Simulation summary

r2SCAN predicts that tetragonal LaRh2GaSi [P4/nmm] has an energy of formation of -1.02 eV per atom.

r2SCAN predicts that Ba6Ag3Ge5 [Cm] has an energy of formation of -0.56 eV per atom.

r2SCAN predicts that FePd5Zn2 [Pbam] has an energy of formation of -0.37 eV per atom.

r2SCAN predicts that tetragonal UFeAs2 [P4/nmm] has an energy of formation of -0.69 eV per atom.

r2SCAN predicts that orthorhombic Pd5Se [Cmmm] has an energy of formation of -0.05 eV per atom.

r2SCAN gives monoclinic Pt7Zn3 [C2/m] an energy of formation of -0.41 eV per atom.

r2SCAN gives monoclinic K2PuO2F4 [C2/m] an energy of formation of -3.08 eV per atom.

r2SCAN predicts that orthorhombic Ag2Si2O5 [Pbcn] has an energy of formation of -2.03 eV per atom.

r²SCAN+rVV10 predicts that triclinic Na4Si2Te5 [P-1] has an energy of formation of -0.73 eV per atom.

r2SCAN predicts that monoclinic Zr2CoRhSb2 [Pm] has an energy of formation of -0.94 eV per atom.

r²SCAN+rVV10 predicts that orthorhombic YAg5Te4 [Immm] has an energy of formation of -0.39 eV per atom.

r2SCAN gives hexagonal La2Ni7 [P6_3/mmc] an energy of formation of -0.26 eV per atom. In the lab, La2Ni7 (P63/mmc) shows a formation enthalpy of -216 kJ/mol.

r²SCAN+rVV10 predicts that cubic Cs2LiCmCl6 [Fm-3m] has an energy of formation of -2.47 eV per atom.

r²SCAN+rVV10 gives monoclinic UCl3F [C2/m] an energy of formation of -2.64 eV per atom.

r2SCAN gives monoclinic Ba2Ga4Al [P2_1/m] an energy of formation of -0.41 eV per atom.

r2SCAN predicts that orthorhombic Sr2Au6GeSi [Pmmn] has an energy of formation of -0.55 eV per atom.

r2SCAN predicts that Mo2Co6P3 [Pmmn] has an energy of formation of -0.33 eV per atom.

r²SCAN+rVV10 gives monoclinic Tl2Mn2InSe6 [C2/m] an energy of formation of -0.63 eV per atom.

r2SCAN gives orthorhombic MnNi5Pt2 [Pbam] an energy of formation of -0.21 eV per atom.

r²SCAN+U predicts that trigonal NiAmAtO6 [P312] has an energy of formation of -1.43 eV per atom.

r²SCAN+rVV10 predicts that cubic KBr (potassium bromide) [Pm-3m] has an energy of formation of -1.95 eV per atom. Measurements on KBr (NaCl type, Fm-3m) find a formation enthalpy of -94.12 kcal/mol (298 K).

r2SCAN gives tetragonal Hf4Ru5Sn [P4/mmm] an energy of formation of -0.74 eV per atom.

r2SCAN predicts that Ti2Ta4Ge3C3 [C2/c] has an energy of formation of -0.67 eV per atom.

r2SCAN gives orthorhombic TiPd6In5 [Cmmm] an energy of formation of -0.58 eV per atom.